compound	case	theory	remark	net growth per cycle (GPC) of Ru at 300 °C [atoms/nm²]	net growth per cycle (GPC) of Ru at 400 °C [atoms/nm²]
thermal ALD of Ru on Ru(0001) from Ru(CH3)Cp(CO)2, then O3	doses: 10 Pa for 2 s then 100 Pa for 10 s, with 5 s purges	a mean-field microkinetic model on rev-vdW-DF2 (worse than guessing on published processes)	this model missed its lab check; the model has no sink for the precursor's carbon, so any that stays limits growth; self-limited growth	3.2	3.3